Simulation summary

- the Si vacancy on Si-terminated C11b WSi2(112), top atoms shifted to the lowest form found in the cut's own cell: RPBE + transition-state theory with r²SCAN vibrations (remark: the same calculation in r2SCAN missed its lab check on pure metals' adatoms; may depend on the cell's size; this form of the face wouldn't be stable in equilibrium) log10 of the surface-defect hopping diffusivity in cm²/s at 300 °C, parallel to [11-1] -9.8
- atomic Zr adsorbed on the Si-terminated surface of (130)-oriented C49 ZrSi2, ideal cut, lowest-energy termination: RPBE + transition-state theory with r²SCAN vibrations (remark: the same calculation in r2SCAN missed its lab check on pure metals' adatoms; its lowest form is Si vacancy plus Si adatom plus Zr adatom; a lower path may exist; may depend on the cell's size; uses lower magnetic states in which it wasn't relaxed; this ideal face wouldn't be stable in equilibrium) lg D_defect (D in cm²/s, 300 °C, ⊥ [001]) -21.7, decimal logarithm of the thickness-weighted surface mass diffusivity δD in cm³/s at 100 °C, across [001], in the stoichiometric crystal -62.1, decimal logarithm of the thickness-weighted surface mass diffusivity δD in cm³/s at 300 °C, across [001], in the stoichiometric crystal -43.1, decimal logarithm of the thickness-weighted surface mass diffusivity δD in cm³/s at 400 °C, across [001], in the stoichiometric crystal -37.8
- silicon vacancy at the molybdenum/silicon-terminated (110) face of MoSi2 in the C11b structure, ideal cut: RPBE + transition-state theory with r²SCAN vibrations (remark: the same calculation in r2SCAN missed its lab check on pure metals' adatoms; this ideal face wouldn't be stable in equilibrium) log10 of the surface-defect hopping diffusivity in cm²/s at 300 °C, parallel to [-110] -7.4